DFT results

sX-LDA run on PbMoF6 (#149), [0001] axis strained uniaxially by +1.5% finished: calculated band gap = 2.13 eV
HSE06 run on Au4Ag2Li3 (#12), at the lattice parameters of Au4Cu2Li3 finished: calculated band gap = 0.00 eV
r2SCAN+SOC run on Y2S2Te (I4/mmm) finished: mean electron mass = 0.28 electron masses
r²SCAN run on TeO3 (tellurium trioxide) (#167), under uniaxial strain of -2.4% in the [0001] direction, other dimensions fixed finished: hole mass (harmonic mean over directions) = 2.589 m_e, energy relative to the unstrained cell = 6.305 meV/atom, uniaxial stress, positive in tension = -7.368 GPa
r2SCAN+rVV10 run on Mo2SnS2Se4 (#156) finished: lowest optical phonon at the zone centre (negative if imaginary) = -52.53 cm⁻¹
HSE06 run on Cd2SeTe (#160), at the lattice parameters of Hg2SeTe finished: calculated band gap = 1.05 eV
vdW-DF3-opt1 run on CrIr5 (#189) finished: density of states within about 0.2 eV of the Fermi level = 0.846 states/eV per atom
r²SCAN run on Ni3Fe2VO8 (#166) finished: net moment = 0.21 μB per atom
BEEF-vdW run on Ga2GeN (#194), under 6 GPa pressure finished: density of states within about 0.2 eV of the Fermi level = 0.349 states/eV per atom
GGA-PBEsol run on Ba3Y4O9 (#146), (10-10) plane strained biaxially by +2%, remaining dimensions unchanged finished: mean distance to the nearest neighbour = 2.321 Å, shortest distance from O to its first shell of neighbours = 2.206 Å, longest distance from O to its first shell of neighbours = 2.480 Å
PET-OMat-S (machine-learned potential) run on TaNi3 (#221), at the lattice parameters of TaRh3 finished: bulk modulus = 82 GPa
HSE06 run on SbInO3 (#62), +3.6% shear deformation between [010] and [001] finished: calculated smallest direct gap = 3.033 eV, energy relative to the unstrained cell = 4.492 meV/atom, shear stress = 2.972 GPa
WC run on WMo3S6Se2 (#44) finished: calculated band gap = 0.73 eV
EAM (force field) run on 4H hexagonal silver, [0001] axis strained uniaxially by -1% finished: energy relative to the unstrained cell = 0.782 meV/atom, uniaxial stress, positive in tension = -1.465 GPa
revTPSS run on Cd2Zn3Te5 (I-4m2) finished: calculated band gap = 1.16 eV [observed: Cd0.4Zn0.6Te (alloy, zincblende, F-43m): optical gap 1.7 eV (film, direct, thermally evaporated, annealed at 400 C in Ar, UV-VIS-NIR spectroscopy)]
evGW@r2SCAN run on La2CdPtO6 (#148), [1-100] axis strained uniaxially by +1.2% finished: calculated smallest direct gap = 4.086 eV